bare Ge(100), with buckled dimers (p(2×2)), N atom (in C2H6N; bonded to 2 C, and to Ge of the surface) of the adsorbed product of the step SiMe3(NMe2) → SiMe3* + NMe2*, coverage 0.78 per nm²; HSE06 ΔSCF on r2SCAN+rVV10 geometries (remark: its lab check passed, but had no case like this; the product may have lower forms); N 1s core ionization energy (relative to the vacuum level of the surface with no adsorbate, calibrated using one experimental peak) 402.45 eV
adsorbed PH3 on the Si0.5Ge0.5(100)-2×1 surface with singly Cl-terminated dimers (one Cl per dimer atom), molecular adsorption, coverage 0.82 nm⁻²; rev-vdW-DF2//r2SCAN+rVV10 (remark: not checked against measurements; one random arrangement of the alloy); ΔE_ads (negative means binding) -0.14 eV
gas-phase reaction GeCl3(NEt2) → GeHCl3 + EtN=CHMe; PBE0-D3(BJ) (remark: not checked against measurements); reaction enthalpy change, ΔH_rxn (298 K) 103.1 kJ mol⁻¹; reaction entropy change at 298 K, 1 bar 178 J/(mol K)
supported Ni_4 cluster on θ-TaN(0001) terminated by a complete NH layer at the next N positions, lowest-energy structure found, unreacted with the surface; RPBE (remark: the same calculation in r2SCAN+rVV10 missed its lab check; rests on an intact structure that is metastable against reacting with the surface; an idealized termination); average adatom–adatom binding energy per atom of the cluster, isolated-adatom reference (positive = attractive) 0.50 eV; formation energy per atom with respect to bulk metal 1.91 eV; mean adsorption energy per atom relative to free atoms (positive = exothermic) 2.23 eV; fragmentation energy, N → 2 + 2 atoms, both fragments adsorbed 1.65 eV
single Cr atom on freestanding monolayer 1H-WS2 with an O_S substitutional defect in the upper face; HSE06+rVV10 on r2SCAN+rVV10 geometries (remark: not checked against measurements; the path crosses beside the opening; assumes that the spin changes freely); Ea for penetration of the sheet from above, from the landing site 4.22 eV; bottom-to-top penetration barrier (Eb) from the as-landed adsorbed state 4.14 eV
SiCl4 on the bare 4H-SiC(11-20) surface, molecular adsorption, coverage 0.93 nm⁻²; r2SCAN+rVV10 (remark: this method missed its lab check; at best metastable, as a reacted form is lower in r2SCAN+rVV10); ΔE_ads (negative means binding) -0.65 eV
aqueous conversion of [SrF(H2O)7]⁺ (distorted square antiprismatic, singlet) to [SrF(H2O)6]⁺ (pentagonal bipyramidal, singlet), mass-balanced with liquid-phase water; ωB97M-V/SMD//B3LYP-D4 with no outer waters (remark: not checked against measurements); standard Gibbs energy change at 25 °C 10.4 kJ mol⁻¹
pyrrole adsorbed on bare Mo(110), coverage 0.89 per nm², intact; vdW-DF2; shortest C_ads–Mo_surf bond distance 2.27 Å
tetragonal SrTiO3 (I4/mcm), vacancy of O, charge +2, on the O site with 2 Ti at 1.96 Å and 4 Sr at 2.76 Å, atom: O with 2 Ti at 1.78 to 2.08 Å and 4 Sr at 2.78 to 2.83 Å, 3.9 Å from the defect; PBEsol ΔSCF on r2SCAN geometries (remark: such values missed their lab check); O 1s core-level shift relative to the same site in the perfect crystal 0.78 eV; O 1s core-level binding energy shift relative to the average over O sites in the perfect crystal 0.78 eV
the reaction BOC(CF3)(CHC(CF3)(O))* → hfac* + B* on Rh(111), hfac: hexafluoroacetylacetonate; r2SCAN+rVV10//rev-vdW-DF2 (remark: the same calculation in rev-vdW-DF2 missed its lab check; the slab's lower magnetic state isn't used); forward activation barrier from the adsorbed reactant 1.52 eV
SiO2(101) (α-cristobalite, single SiOH: 4.9 nm⁻²), surface O atom (bonded to H and Si, and to Ga of the adsorbate; donating an H bond to O; level with the adsorbate-free surface's top heavy atom) beside intact adsorbed GaEt3, surface concentration Γ = 0.61 nm⁻²; r2SCAN ΔSCF on r2SCAN+rVV10 geometries (remark: its lab check passed, but had no case like this); O 1s core ionization energy (relative to the vacuum level of the surface with no adsorbate, calibrated using one experimental peak) 538.73 eV; O 1s relative binding energy (substrate line set to zero) 0.76 eV; initial-state part of BE(O 1s) − BE(substrate O 1s) 0.65 eV; ΔBE_final(O 1s) vs. substrate peak 0.11 eV
amorphous In-Zn oxide (In:Zn = 5:1), O atom (bonded to 4 In; 3.09 Å from the defect) at interstitial H (charge +1; as a hydroxyl; nearest metals In at 2.6 Å, In at 2.7 Å, In at 2.9 Å, In at 3.0 Å and In at 3.2 Å); r2SCAN meta-GGA (remark: not checked against measurements; a learned potential made the glass; without the cell's charged background, about 0.2 eV higher per unit of positive charge; with the core hole its sign may differ); O 1s XPS binding energy shift (initial-state approximation) referenced to the mean of all O sites in the defect-free film 0.48 eV; initial-state O 1s core-level binding energy shift relative to the same atom in the defect-free structure 0.06 eV
amorphous phase of InGaZnO4 (270 K/ps quench), In atom (neighbours O at 2.13, 2.15, 2.16, 2.18, 2.19 and 2.50 Å; nearest metal Zn at 2.98 Å; 4.76 Å from the defect) at an O vacancy (charge +1; the missing O was bonded to 1 In and 2 Zn; nearest metals Zn at 1.7 Å, In at 1.9 Å, Zn at 2.3 Å, In at 3.3 Å and Zn at 3.3 Å); LAK on r2SCAN geometries (remark: a learned potential made the glass; it may ionize in a larger cell; this form is never the stable one in HSE06); Ns↑ − Ns↓ in the atom's PAW sphere 0.004 electrons; atomic p spin population (PAW sphere) 0.002 electrons; d spin density integrated over the atom's PAW sphere 0.001 electrons
SiH2N(C(CH3)(NCH3))(CH3)/Ru(0001); r2SCAN+rVV10//rev-vdW-DF2 (remark: the same calculation in rev-vdW-DF2 missed its lab check; some starts fell apart, so it may be short-lived); formation energy w.r.t. CH4(g) + NH3(g) + SiH4(g) + H2(g) 0.65 eV
aniline adsorbed on bare monoclinic WO3(001), molecular adsorption, coverage 0.92 nm⁻²; r2SCAN+rVV10; shortest N_ads–W_surf bond distance 2.38 Å; closest H···O hydrogen-bonding contact, adsorbate N-H as donor 2.07 Å; largest C-N bond length change upon adsorption 0.051 Å; largest N-H bond length change upon adsorption 0.014 Å; largest Δd(C-C) on adsorption -0.010 Å
gas-phase dissociation Au(PMe3) → Au + PMe3; ωB97M-V//ωB97X-D3(BJ) (remark: not checked against measurements); 0 K bond dissociation energy 1.23 eV
gallium zinc oxide (amorphous, 1 Ga per 2 Zn), Ga atom (with a share of the trapped electrons; neighbours O at 1.89, 1.94 and 1.97 Å; nearest metal Zn at 2.36 Å; 2.51 Å from the defect) at interstitial H (charge -1; as a hydroxyl; nearest metals Ga at 2.3 Å, Ga at 2.5 Å, Ga at 2.6 Å, Zn at 3.1 Å and Zn at 3.1 Å); r2SCAN ΔSCF (remark: not checked against measurements; a learned potential made the glass; metals trap two of the electrons, and in HSE06 such forms are almost never as stable as charge +1; without the cell's charged background, about 0.2 eV higher per unit of positive charge); Ga 2p core-level binding energy shift relative to the Ga average in the defect-free film -0.78 eV
cleavage of the Si–N bond of the silicon nitride cluster model Si(NH2)2(OH)-NH2 by H3PO4 in aqueous solution, explicit solvation by 3 further H2O, 1 mol dm⁻³ etchant, associative mechanism as an alternative to the lowest route found; r2SCAN-D4/SMD//B3LYP-D4 (remark: this method missed its lab check; ωB97M-V's Si-N barriers are far below those from measured etch rates); Gibbs free energy of activation ΔG‡ at 25 °C for the greatest climb from the reactants or any previously reached minimum 43.8 kJ mol⁻¹
tetragonal (P42/nmc) ZrO2 with Mn on 6.25% of the cation sites and compensating vacancies on 3.12% of the O sites, stress-free, one quasi-random Zr30Mn2O62 cell; HSE06 on r2SCAN+rVV10 geometries (remark: the same calculation in r2SCAN+rVV10 missed its lab check); ΔE vs. Pca2_1 -4.2 meV per formula unit
PO adsorption on Si-terminated MnP-type RhSi(011), axes ordered b < a < c; optB88-vdW//rev-vdW-DF2 (remark: the same calculation in rev-vdW-DF2 missed its lab check); formation energy referenced to gas-phase H2O, PH3 and H2 -1.58 eV
SiFI3 adsorbed on the Si-terminated C54 TiSi2(111) surface; r2SCAN+rVV10//rev-vdW-DF2 (remark: the same calculation in rev-vdW-DF2 missed its lab check on binding energies); harmonic-oscillator adsorption free energy at 10 Pa, 200 °C 0.72 eV; harmonic-oscillator adsorption free energy at 10 Pa, 300 °C 0.98 eV; harmonic-oscillator adsorption free energy at 10 Pa, 400 °C 1.24 eV
reaction HN(CH3)2* → N(CH3)2* + H* on Si-terminated ZrSi2(021) (axes c < a < b); harmonic transition-state theory on r2SCAN+rVV10//rev-vdW-DF2 (remark: the same calculation in rev-vdW-DF2 missed its lab check on barriers); log10 k_fwd (s⁻¹) at 200 °C 6.3; log10 k_fwd (s⁻¹) at 300 °C 7.4; log10 k_fwd (s⁻¹) at 400 °C 8.3; log₁₀(k_−1/s⁻¹), reverse step, per site with θ = 1 for each reacting adsorbate, T = 300 °C -1.4; log10 of the reactive uptake coefficient per gas-surface collision at T = 300 °C -0.2
cubic SiC (3C, F-43m) with 3.12% of the carbon atoms replaced by antimony (1.5×10²¹ cm⁻³), periodic charge-neutral doping, pristine r2SCAN lattice constants, SOC not included; r2SCAN meta-GGA (remark: the same calculation in HSE06 missed its lab check; the Fermi level is uncertain); Fermi level position with respect to the valence band edge (EF − Ev) 1.706 eV
O-deficient, Sc-doped monoclinic Hf0.5Zr0.5O2 (P21/c), 12.5% of cation sites holding Sc and 3.12% of O sites empty for charge neutrality, on a (001) polar-phase template at -2% epitaxial strain, in its own energetically favored orientation, one Hf14Zr14Sc4O62 quasirandom configuration; r2SCAN+rVV10 (remark: not checked against measurements); computed band-gap energy (counting any defect levels) 3.96 eV